Calculated properties

Calculations on AgAu (space group P3m1) with PBE (remark: doubtful) yield a mean Fermi speed of 13.20 10⁵ m/s.